DFT results

formula; system; method; remark; result
rhombohedral lanthanum aluminum oxide; nitrogen-fluorine pair (N_O–F_O), charge 0, atom: Al with 4 O at 1.83 to 1.90 Å, 1 N at 1.88 Å and 1 F at 2.08 Å, 1.9 Å from the defect; PBEsol ΔSCF on r²SCAN geometries; such values missed their lab check, which had only other elements; Al 2p binding energy shift with respect to the pristine bulk -0.21 eV
amorphous Al2O3 with 7.2 F per nm²; etch step *AlF + *O + HF(g) + H2O(g) → *AlF-F + *O-H + H2O(g) (HF splitting its H-F bond over AlF and O, with H2O as the proton's relay), at a site with one Al that starts bonded to F at 1.78, O at 1.80, O at 1.88, O at 1.88 and O at 1.88 Å, 1.11 nm² cell; r²SCAN+rVV10; "one patch of a glass that a learned potential made; one site of one small amorphous model; the saddle covers only a later part of the step; the surface is metastable, as it has a lower form"; "Al-F distance at the transition state (a bond that the reaction forms) 1.66 Å; O-H distance at the TS (shorter of the two bonds formed) 0.96 Å; O···H distance in the TS, longer of the two bonds that form 0.99 Å; fluorine–hydrogen separation in the transition state for the bond that breaks 2.43 Å; oxygen–hydrogen separation in the transition state for the bond that breaks 1.71 Å"
polar Pca2₁ phase of HfO₂ with 6.25 cat.% Ca and compensating vacancies on 3.12% of O sites; lattice-matched to the polar phase's (111) plane under -2% biaxial strain, own minimum-energy orientation, cation disorder from a single Hf₃₀Ca₂O₆₂ SQS; r²SCAN+rVV10; not checked against measurements; "pseudocubic lattice parameter, shortest axis 4.986 Å; pseudocubic lattice parameter b_pc, with a_pc ≤ b_pc ≤ c_pc 5.057 Å; max(a_pc, b_pc, c_pc) 5.197 Å"
initially clean rutile GeO₂(110) with 0.9 adsorbed HBr molecules per nm²; 1.07 nm^2 surface supercell; r²SCAN+rVV10; "from a provisional projection; sensitive to the slab's thickness"; "initial-state average ICOHP of the back bonds to Ge left unbroken, for surface O that gains 1 added H neighbors -7.64 eV; mean ICOHP of remaining oxygen–germanium back bonds after the modification at surface O attached to 1 added H -5.22 eV"